As2P (Cm) by r2SCAN+rVV10 => pressure coefficient of the band gap dE_g/dP -131 meV/GPa, theoretical ∂E_g/∂(ln V) 3.17 eV, theoretical V(∂E_g^dir/∂V) 3.44 eV, bulk modulus 24.1 GPa
monoclinic TiVO4 (P2_1/c) by r2SCAN+U => pressure coefficient of the band gap dE_g/dP -3.3 meV/GPa, theoretical ∂E_g/∂(ln V) 0.82 eV, theoretical V(∂E_g^dir/∂V) 0.35 eV, relative change in magnetic moment per unit volumetric strain, (dM/M)/(dV/V) 0.59, bulk modulus 249 GPa